DFT results

Task: estimate the MACE-MPA-0 (machine-learned potential) result for ScCoFeGe2 (I-4m2) (biaxial ε_∥ = -2.25%, (001) plane).
Answer: lowest zone-centre optic mode frequency (negative when imaginary) 104.2 1/cm

Task: estimate the PET-OMat-S (machine-learned potential) result for Ca2CdBi2 (Cmc21) (on the lattice of Sr2CdBi2).
Answer: lowest zone-centre optic mode frequency (negative when imaginary) 11.46 1/cm

Task: estimate the PET-OMat-S (machine-learned potential) result for C15 NbCr2 (Fd-3m) (+2.4% uniaxial strain along [110]).
Answer: lowest zone-centre optic mode frequency (negative when imaginary) 180.6 1/cm

Task: estimate the r2SCAN meta-GGA result for full-Heusler TaRu2Al.
Answer: lowest zone-centre optic mode frequency (negative when imaginary) 178.8 1/cm